{"formula": "substrate-free HfO₂ film 5 cation layers thick, cut parallel to the (100) plane of the non-polar Pbcn crystal", "case": "indices based on a 4.9 × 5.7 × 5.2 Å unit cell, bare surfaces", "xc": "r2SCAN+rVV10", "remark": "not checked against measurements; it may have no barrier to the lower form; only metastable", "surface energy (mean of both faces) [J/m²]": 2.35, "energy relative to the bulk monoclinic (P21/c) phase [meV per cation]": 990.4, "energy above the lowest structure found for this film [meV per cation]": 165, "magnitude of the difference between its faces' vacuum levels [eV]": 0.00}
{"formula": "free-standing Hf₀.₅Zr₀.₅O₂ slab (parent phase: tetragonal P42/nmc, orientation: (001), cation layers: 5)", "case": "hkl relative to a 3.6 Å × 3.6 Å × 5.2 Å cell, alternating Hf and Zr cation planes, unpassivated", "xc": "LDA on r2SCAN+rVV10 geometries", "remark": "not checked against measurements; it may have no barrier to the lower form; only metastable", "surface energy (mean of both faces) [J/m²]": 1.70, "energy relative to the bulk monoclinic (P21/c) phase [meV per cation]": 626.8, "magnitude of the difference between its faces' vacuum levels [eV]": 0.01}